First-principles data

- grain boundary diffusion of Zr along the Σ5 (310)[001] symmetric tilt grain boundary in fcc Rh: PBEsol (remark: the same calculation in r2SCAN missed its lab check; may depend on the cell's width) segregation energy relative to the most stable site in bulk Rh (negative = favourable) -1.01 eV